formula	space group	case	theory	remark	result
monoclinic HfO2	P21/c	interstitial H next to interstitial N, net spin 1 μB at charge +3 and 0 μB at charge +2, in a metastable form at charge +2	HISS + one-dimensional multiphonon theory with HSE06 coupling	the pair isn't bound at some charges; the host also self-traps holes; the repulsion is overstated; such values missed their lab check badly, and real capture can be far faster	direct non-radiative multiphonon capture cross-section for holes at room temperature, defect initially in charge state +2 8.1e-21 cm²
β-Si3N4	P63/m	interstitial C, net spin 1 μB at charge -3 and 0 μB at charge -4, in a metastable form at charge -3	r2SCAN + one-dimensional multiphonon theory with HSE06 coupling	one charge is never the lowest (negative U); the same atoms are lower as another defect; an unsure charge correction; from an extrapolated curve; other routes probably dominate; such values missed their lab check badly, and real capture can be far faster	direct non-radiative multiphonon capture cross-section for holes at room temperature, defect initially in charge state -4 1.2e-20 cm²
α-quartz SiO2	P3_221	nearest-neighbor H_i–Mg_Si pair, net spin 0 μB at charge +1 and 1 μB at charge 0, in a metastable form at charge 0	r2SCAN + one-dimensional multiphonon theory with HSE06 coupling	it has rearranged away from the named sites; one vibration describes it poorly; from an extrapolated curve; other routes probably dominate; such values missed their lab check badly, and real capture can be far faster	direct nonradiative multiphonon electron capture cross section at room temperature, initial charge state +1 1.6e-15 cm²
alpha-GaN	-	nearest-neighbor V_N–Si_Ga pair, net spin 1 μB at charge +3 and 0 μB at charge +2, in a metastable form at charge +2	r2SCAN + one-dimensional multiphonon theory with HSE06 coupling	one charge is never the lowest (negative U); the pair isn't bound at some charges; one charge would lose its carrier to a band; other routes probably dominate; such values missed their lab check badly, and real capture can be far faster	direct nonradiative multiphonon electron capture cross section at room temperature, initial charge state +3 1e-19 cm²
4H-SiC	-	Co_Si, on the hexagonal site of Si, net spin 4 μB at charge -1 and 3 μB at charge -2	r2SCAN + one-dimensional multiphonon theory with HSE06 coupling	the spin is unsure; other routes probably dominate; such values missed their lab check badly, and real capture can be far faster	direct nonradiative multiphonon electron capture cross section at room temperature, initial charge state -1 1.1e-20 cm²; direct non-radiative multiphonon capture cross-section for holes at room temperature, defect initially in charge state -2 4.8e-24 cm²
monoclinic ZrO2	P21/c	Si on Zr's site, net spin 1 μB at charge -1 and 0 μB at charge -2	HISS + one-dimensional multiphonon theory with HSE06 coupling	a lower electronic state was found; such values missed their lab check badly, and real capture can be far faster	direct nonradiative multiphonon electron capture cross section at room temperature, initial charge state -1 2.4e-17 cm²
diamond cubic Si	Fd-3m	Pd on Si's site, net spin 0 μB at charge 0 and 1 μB at charge -1	DD-r2SCAN + one-dimensional multiphonon theory with HSE06 coupling	the spin is unsure; the carrier changes its orbital on the way; from an extrapolated curve; such values missed their lab check badly, and real capture can be far faster	direct nonradiative multiphonon electron capture cross section at room temperature, initial charge state 0 3.6e-17 cm²
InGaZnO4	P2/m	S_O, with its cations ordered, on the O site with 1 Ga + 3 In neighbours at a mean 2.15 Å, net spin 0 μB at charge +6 and 1 μB at charge +5, in a metastable form at charge +6	HSE06 + one-dimensional multiphonon theory	it has rearranged away from the named sites; the same atoms are lower as another defect; one charge is never the lowest (negative U); an unsure charge correction; the carrier changes its orbital on the way; from an extrapolated curve; near or past the s-wave limit, so it only shows fast capture; such values missed their lab check badly, and real capture can be far faster	direct nonradiative multiphonon electron capture cross section at room temperature, initial charge state +6 1.1e-12 cm²; direct nonradiative multiphonon electron capture cross section at T = 150 K, initial charge state +6 2.6e-12 cm²; direct nonradiative multiphonon electron capture cross section at T = 450 K, initial charge state +6 6.4e-13 cm²; direct multiphonon rate coefficient for electron capture at room temperature into the defect with initial charge q = +6 2.6e-05 cm³/s; apparent activation energy for thermally activated electron capture, from σn(T) near 300 K, capture at charge +6 -0.03 eV